DFT results

r2SCAN+rVV10 gives Na<sub>2</sub>CdCl<sub>4</sub> (No. 65) a formation energy of -1.8 eV/atom.
PBE gives Ta<sub>5</sub>OsB<sub>4</sub> (No. 128) a formation energy of -0.7 eV/atom.
HSE06 gives beryllium tungstate (No. 216) a formation energy of -2.4 eV/atom.
r2SCAN predicts that LiAuAl2 (Fm-3m) has a formation energy of -0.4 eV/atom.
In experiments on B2O3 (phase not stated), the formation enthalpy is -1273 kJ/mol (298 K). r2SCAN+rVV10 gives boron oxide (No. 11) a formation energy of -2.5 eV/atom.
r2SCAN gives ordered LaHf<sub>0.5</sub>Ti<sub>0.5</sub>O<sub>3</sub> (No. 14) a formation energy of -3.5 eV/atom.
PBE+U gives Ac<sub>2</sub>CoMnO<sub>6</sub> (No. 12) a formation energy of -2.7 eV/atom.
r2SCAN+rVV10 gives monoclinic BaBiO3 (C2/m) a formation energy of -2.1 eV/atom.
r2SCAN+D4 predicts that P<sub>2</sub>S<sub>8</sub> (No. 9) has a formation energy of -0.1 eV/atom.
r2SCAN+rVV10 gives SrNi3O6 (P-31m) a formation energy of -1.5 eV/atom.
r2SCAN+rVV10 predicts that RbBaBr<sub>3</sub> (No. 62) has a formation energy of -2.3 eV/atom.
PBE gives Sr<sub>2</sub>Bi<sub>3</sub>F<sub>13</sub> (No. 8) a formation energy of -2.9 eV/atom.
r2SCAN gives RbCuO (No. 141) a formation energy of -1.0 eV/atom.
r2SCAN gives ZrMn<sub>4</sub>Al<sub>8</sub> (No. 139) a formation energy of -0.3 eV/atom.
r2SCAN+rVV10 predicts that Rb2NaAu3As2 (R-3m) has a formation energy of -0.5 eV/atom.
r2SCAN predicts that KNaCd2Bi2 (Amm2) has a formation energy of -0.3 eV/atom.